Computed values

## alpha-quartz SiO2 (P3221), F on O's site next to interstitial H, charge -1, spin 1/2, about C1 symmetry, nucleus: O with 2 Si at 1.60 to 1.66 Å, 1.66 Å from the atom with the most spin
PBEsol on HSE06 geometries results
remark: this charge is never the stable one
isotropic part of the ¹⁷O hyperfine tensor: -51.1 MHz
¹⁷O axial hyperfine parameter b with A∥ = a + 2b: -13.5 MHz
nuclear quadrupole coupling constant of ¹⁷O: -4.51 MHz
integrated spin magnetization in the atom's Voronoi volume: 0.088 electrons

## sapphire (Al2O3), Vac_Al-C_Al, charge +3, spin 5/2, about C1 symmetry, nucleus: O with 4 Al at 1.87 to 1.98 Å, 4.9 Å from the atom with the most spin, mean of 2 alike
DD-PBE0 on HSE06 geometries results
isotropic part of the ¹⁷O hyperfine tensor: -6.07 MHz
¹⁷O axial hyperfine parameter b with A∥ = a + 2b: -4.56 MHz
nuclear quadrupole coupling constant of ¹⁷O: 3.13 MHz
integrated spin magnetization in the atom's Voronoi volume: 0.129 electrons

## m-HfO2, Cr_Hf center, charge +2, spin 1, about C1 symmetry, nucleus: O with 3 Hf at 2.17 to 2.41 Å and 1 Cr at 2.18 Å, 2.18 Å from the atom with the most spin
r2SCAN on HSE06 geometries results
remark: a lower, rearranged state exists; in a test radical the isotropic part was over 25% off the all-electron value
isotropic part of the ¹⁷O hyperfine tensor: -5.88 MHz
¹⁷O axial hyperfine parameter b with A∥ = a + 2b: -5.14 MHz

## InGaZnO4 (P2/m), W on In's site next to a vacancy of In, Ga and Zn ordered in rows, charge +2, spin 1, on the In site with 6 O at a mean 2.19 Å and the In site with 6 O at a mean 2.19 Å, about C2 symmetry, nucleus: O with 2 Ga at 1.90 Å and 1 Zn at 1.99 Å, 2.85 Å from the atom with the most spin, mean of 2 alike
PBEsol on HSE06 geometries results
isotropic part of the ¹⁷O hyperfine tensor: -2.60 MHz
¹⁷O axial hyperfine parameter b with A∥ = a + 2b: -5.70 MHz
nuclear quadrupole coupling constant of ¹⁷O: 4.58 MHz
integrated spin magnetization in the atom's Voronoi volume: 0.067 electrons

## ordered Hf0.5Zr0.5O2 (Pc, no. 7), C_O center, polar orthorhombic phase, Hf and Zr in alternate (001) planes, charge -1, spin 1/2, on the O site with 2 Hf and 2 Zr at a mean 2.19 Å, about C1 symmetry, nucleus: O with 2 Hf at 2.08 to 2.11 Å and 1 Zr at 2.14 Å, 4.27 Å from the atom with the most spin
DD-PBE0 on HSE06 geometries results
remark: this charge is never the stable one
isotropic part of the ¹⁷O hyperfine tensor: -9.59 MHz
¹⁷O axial hyperfine parameter b with A∥ = a + 2b: -2.76 MHz
nuclear quadrupole coupling constant of ¹⁷O: 1.75 MHz
integrated spin magnetization in the atom's Voronoi volume: 0.016 electrons